1. Zr4Zn2S (C2/m): r²SCAN zz component of the Zn electric-field-gradient tensor in its principal axis system -1.85 ×10²¹ V/m², Zn quadrupolar asymmetry parameter η_Q 0.76, magnitude of C_Q(Zn) 5.44 MHz, highest ν_NQR(Zn) 1.50 MHz, zz component of the S electric-field-gradient tensor in its principal axis system 0.51 ×10²¹ V/m², S quadrupolar asymmetry parameter η_Q 0.78
2. LaPdZn11 (C2/m): r²SCAN average La Bader charge 1.40 e, average Pd Bader charge -0.81 e, average Zn Bader charge -0.05 e